Simulation summary

Q: What does r²SCAN+rVV10 give for amorphous Al75Sr25 oxide (remark: a learned potential made the glass)?
A: The harmonic heat capacity (500 K) is 0.787 J/(g K) and the harmonic heat capacity (600 K) is 0.823 J/(g K).

Task: estimate the DFT-r2SCAN result for amorphous cobalt-scandium-germanium (74 at.% Co, 13 at.% Sc and 13 at.% Ge) (remark: a learned potential made the glass).
Answer: harmonic heat capacity (100 K) 0.245 J/(g K), harmonic heat capacity (150 K) 0.323 J/(g K), harmonic heat capacity (200 K) 0.361 J/(g K), harmonic heat capacity (250 K) 0.382 J/(g K), harmonic heat capacity (300 K) 0.393 J/(g K) and harmonic heat capacity (400 K) 0.406 J/(g K)

Task: estimate the r²SCAN+rVV10 result for amorphous C58H42 at 1.944 g/cm³ (remark: a learned potential made the glass; the glass is under strong stress).
Answer: harmonic heat capacity (500 K) 1.68 J/(g K) and harmonic heat capacity (600 K) 1.93 J/(g K)

Task: estimate the r²SCAN+rVV10 result for melt-quenched amorphous Si21.4La7.5B6.8O64.3 (remark: a learned potential made the glass).
Answer: harmonic heat capacity (100 K) 0.231 J/(g K), harmonic heat capacity (150 K) 0.339 J/(g K), harmonic heat capacity (200 K) 0.428 J/(g K), harmonic heat capacity (250 K) 0.502 J/(g K), harmonic heat capacity (300 K) 0.563 J/(g K) and harmonic heat capacity (400 K) 0.658 J/(g K)

Task: estimate the r²SCAN+rVV10 result for amorphous P14Se86 (remark: a learned potential made the glass).
Answer: harmonic heat capacity (100 K) 0.235 J/(g K), harmonic heat capacity (150 K) 0.278 J/(g K), harmonic heat capacity (200 K) 0.302 J/(g K), harmonic heat capacity (250 K) 0.315 J/(g K), harmonic heat capacity (300 K) 0.323 J/(g K) and harmonic heat capacity (400 K) 0.332 J/(g K)

Task: estimate the r²SCAN+rVV10 result for melt-quenched amorphous arsenic-antimony-tellurium-selenium (21 at.% As, 16 at.% Sb, 13 at.% Te and 50 at.% Se) (remark: a learned potential made the glass).
Answer: harmonic heat capacity (500 K) 0.269 J/(g K) and harmonic heat capacity (600 K) 0.270 J/(g K)

Q: What does DFT-r2SCAN give for amorphous molybdenum-boron (62 at.% Mo and 38 at.% B) (remark: a learned potential made the glass)?
A: The harmonic heat capacity (500 K) is 0.359 J/(g K) and the harmonic heat capacity (600 K) is 0.368 J/(g K).

Task: estimate the r²SCAN+rVV10 result for amorphous Ta60La23Al17 oxide (remark: a learned potential made the glass).
Answer: harmonic heat capacity (100 K) 0.139 J/(g K), harmonic heat capacity (150 K) 0.203 J/(g K), harmonic heat capacity (200 K) 0.253 J/(g K), harmonic heat capacity (250 K) 0.292 J/(g K), harmonic heat capacity (300 K) 0.321 J/(g K) and harmonic heat capacity (400 K) 0.359 J/(g K)

Task: estimate the r²SCAN+rVV10 result for amorphous Si30Ge29Se22S19 (remark: a learned potential made the glass).
Answer: harmonic heat capacity (100 K) 0.245 J/(g K), harmonic heat capacity (150 K) 0.319 J/(g K), harmonic heat capacity (200 K) 0.366 J/(g K), harmonic heat capacity (250 K) 0.396 J/(g K), harmonic heat capacity (300 K) 0.415 J/(g K) and harmonic heat capacity (400 K) 0.437 J/(g K)

Task: estimate the r²SCAN+rVV10 result for melt-quenched amorphous Si19.3La14.3Zr2.1O64.3 (remark: a learned potential made the glass).
Answer: harmonic heat capacity (500 K) 0.562 J/(g K) and harmonic heat capacity (600 K) 0.588 J/(g K)

Task: estimate the DFT-r2SCAN result for amorphous Co53Fe27Zr14Si6 (remark: a learned potential made the glass; some cells are partly ordered).
Answer: harmonic heat capacity (100 K) 0.232 J/(g K), harmonic heat capacity (150 K) 0.308 J/(g K), harmonic heat capacity (200 K) 0.346 J/(g K), harmonic heat capacity (250 K) 0.367 J/(g K), harmonic heat capacity (300 K) 0.379 J/(g K) and harmonic heat capacity (400 K) 0.392 J/(g K)

Q: What does r²SCAN+rVV10 give for amorphous Ge8Sb8Te84 (remark: a learned potential made the glass)?
A: The harmonic heat capacity (500 K) is 0.201 J/(g K) and the harmonic heat capacity (600 K) is 0.202 J/(g K).